DFT results

Q: What does PBE+D3(BJ) give for Sn$_3$SSe$_5$ (R3, rhombohedral) (+0.75% biaxial strain in the (0001) plane)?
A: The lattice constant a is 6.651 Å, the lattice constant c is 17.79 Å, the density is 5.724 g/cm³, the mean distance to the nearest neighbour is 2.679 Å, the shortest distance from Sn to its first shell of neighbours is 2.618 Å and the longest distance from Sn to its first shell of neighbours is 2.744 Å.